Compound & Symmetry & Case & Method & Remark & Result \\
\hline
monoclinic HfO2 & P21/c & N on O's site next to N on O's site, charge +4, at a 3-fold site of O, C1 symmetry, atom: one of the defect's two N, with 1 N and 3 Hf as neighbours & r2SCAN & - & Einstein frequency along the stiffest axis (all other atoms fixed) 1594 1/cm; middle principal Einstein frequency of the atom with the rest of the lattice held fixed 352 1/cm; ν̃_E (softest axis, all other atoms fixed) 253 1/cm \\
4H-SiC & P63mc & B on C's site next to Cl on C's site, 4H polytype, charge +2, Cs symmetry, atom: the defect's B, with 4 Si as neighbours & r2SCAN & - & Einstein frequency along the stiffest axis (all other atoms fixed) 890 1/cm; middle principal Einstein frequency of the atom with the rest of the lattice held fixed 823 1/cm; ν̃_E (softest axis, all other atoms fixed) 730 1/cm \\
diamond cubic elemental silicon & - & point defect Cl_i, charge +1, C2 symmetry, atom: the defect's Cl, with 2 Si as neighbours & r2SCAN & further local modes may be missing & Einstein frequency along the stiffest axis (all other atoms fixed) 409 1/cm; middle principal Einstein frequency of the atom with the rest of the lattice held fixed 229 1/cm; ν̃_E (softest axis, all other atoms fixed) 83 1/cm; Einstein wavenumber ν̃_E in the stiffest direction with the remaining atoms held fixed (supercell of 64 sites, one k-point) 407 1/cm \\
α-quartz SiO2 & P3221 & C on Si's site next to N on O's site, charge -1, C1 symmetry, atom: the defect's C, with 1 N and 3 O as neighbours & r2SCAN & the structure may be metastable in r2SCAN & Einstein frequency along the stiffest axis (all other atoms fixed) 1075 1/cm; middle principal Einstein frequency of the atom with the rest of the lattice held fixed 795 1/cm; ν̃_E (softest axis, all other atoms fixed) 687 1/cm \\